MnRuCo₂Pt₂Ni₂ in P4/mmm, tetragonal, -3.6% biaxial strain in the (001) plane / SevenNet-0 (machine-learned potential) / strain energy: 9.996 meV per atom / avg. in-plane stress (+ = tension): -4.211 GPa
InAlPSb in R3m, -1% biaxial strain in the (0001) plane / DFT (PBEsol) / strain energy: 2.176 meV per atom / avg. in-plane stress (+ = tension): -1.286 GPa
HfW2TiO8 in Pmmm, -2.4% biaxial strain in the (010) plane / PET-OMat-S (machine-learned potential) (remark: doubtful: it relaxed to a cell whose proportions differ from the given one's by over 8%) / strain energy: 25.63 meV per atom / avg. in-plane stress (+ = tension): -14.96 GPa
Ni6GeSi in P4/mmm, +1% biaxial strain in the (001) plane / DFT (PBEsol) / strain energy: 1.987 meV per atom / avg. in-plane stress (+ = tension): 3.017 GPa
zinc-blende AlN, +2.25% biaxial strain in the (111) plane, other dimensions held / DFT (PBEsol) / strain energy: 16.23 meV per atom / avg. in-plane stress (+ = tension): 10.68 GPa
ScGa₃O₆ in R3, rhombohedral, +0.75% uniaxial strain along [11-20] / MACE-MPA-0 (machine-learned potential) / strain energy: 0.397 meV per atom / stress along the uniaxial loading direction (positive for tension): 1.622 GPa
Cd₂AsBr in P3m1, trigonal, +0.5% biaxial strain in the (0001) plane / DFT (PBE) / strain energy: 0.372 meV per atom / avg. in-plane stress (+ = tension): 0.380 GPa
MgS in P63mc, -1% biaxial strain in the (0001) plane / PBE+D3(BJ) / strain energy: 1.499 meV per atom / avg. in-plane stress (+ = tension): -1.053 GPa
WReSe₄, nanosheet, +3.6% biaxial strain in its plane / PET-OMAD-S (machine-learned potential) / strain energy: 34.10 meV per atom / mean in-plane 2D stress (positive = tensile): 4.448 N/m
CdZnSe₂ in P6₃mc, hexagonal, -1.5% biaxial strain in the (0001) plane / PET-OMat-S (machine-learned potential) / strain energy: 3.385 meV per atom / avg. in-plane stress (+ = tension): -1.372 GPa
Ga₇AlP₈ in P3m1, trigonal, -1% biaxial strain in the (0001) plane / PET-MAD-S 1.6+D3(BJ) (machine-learned potential) / strain energy: 2.524 meV per atom / avg. in-plane stress (+ = tension): -2.054 GPa
HfVTi2O8 in Cmmm, -0.8% uniaxial strain along [100] / SevenNet-0 (machine-learned potential) / strain energy: 0.720 meV per atom / stress along the uniaxial loading direction (positive for tension): -2.582 GPa
NbFeCoSi in F-43m, cubic, -1.5% uniaxial strain along [110] / CHGNet 0.3.0 (machine-learned potential) / strain energy: -1.071 meV per atom / stress along the uniaxial loading direction (positive for tension): 0.238 GPa
In₈SeSTe₆ in Cmm2, orthorhombic, +1.5% uniaxial strain along [010] / PET-OMat-S (machine-learned potential) / strain energy: 0.599 meV per atom / stress along the uniaxial loading direction (positive for tension): 0.380 GPa
Mo4S3Se3Te2 in P3m1, +2.4% biaxial strain in the (0001) plane / PET-OMat-S+D3(BJ) (machine-learned potential) / strain energy: 14.90 meV per atom / avg. in-plane stress (+ = tension): 4.847 GPa
Zn₂SeTe in R3m, rhombohedral, +2% uniaxial strain along [0001], other dimensions held / Stillinger-Weber (force field) / strain energy: 3.741 meV per atom / stress along the uniaxial loading direction (positive for tension): 2.312 GPa
Cr2SeTe in Amm2, -1.5% biaxial strain in the (100) plane / MACE-MPA-0 (machine-learned potential) / strain energy: 2.951 meV per atom / avg. in-plane stress (+ = tension): -1.456 GPa
HfZrC₂ in R-3m, rhombohedral, +2% biaxial strain in the (0001) plane / PET-MAD-S 1.6 (machine-learned potential) / strain energy: 14.37 meV per atom / avg. in-plane stress (+ = tension): 8.811 GPa
CdHgSe₂ in P3m1, trigonal, +0.75% uniaxial strain along [1-100] / DFT (PBE) / strain energy: 0.155 meV per atom / stress along the uniaxial loading direction (positive for tension): 0.281 GPa
CdZnMn4O8 in F222, +3% biaxial strain in the (001) plane, other dimensions held / MACE-MPA-0 (machine-learned potential) (remark: doubtful) / strain energy: 20.38 meV per atom / avg. in-plane stress (+ = tension): 8.594 GPa
NiAs-type TiS, +3% uniaxial strain along [11-20], other dimensions held / SevenNet-0 (machine-learned potential) / strain energy: 7.061 meV per atom / stress along the uniaxial loading direction (positive for tension): 4.928 GPa
InGaAs₂ in P3m1, trigonal, -1.5% biaxial strain in the (0001) plane, other dimensions held / PET-OMat-S (machine-learned potential) / strain energy: 4.940 meV per atom / avg. in-plane stress (+ = tension): -2.083 GPa
orthorhombic SnSe in Pnma, orthorhombic, +2.25% uniaxial strain along [010], other dimensions held / rev-vdW-DF2 / strain energy: 2.472 meV per atom / stress along the uniaxial loading direction (positive for tension): 1.516 GPa
TiC in P63/mmc, +2% biaxial strain in the (10-10) plane, other dimensions held / DFT (PBEsol) (remark: doubtful) / strain energy: 13.82 meV per atom